First-principles data

crystal & space group & system & method & result \\
\hline
Ba$_{3}$WO$_{6}$ & #225 & element: Li & HSE & mean lithium binding energy at interstitial sites 0.41 eV; average lithium insertion voltage 0.41 V; volume expansion upon Li insertion 12.8 %; calculated electronic band gap with the voids filled by Li atoms 0.45 eV \\
Sr$_{3}$Si$_{2}$As$_{4}$ & #15 & element: Li & HSE & mean lithium binding energy at interstitial sites 0.11 eV; average lithium insertion voltage 0.11 V; volume expansion upon Li insertion 12.2 %; energy above competing phases after full Li insertion 137 meV/atom; calculated electronic band gap with the voids filled by Li atoms 1.05 eV \\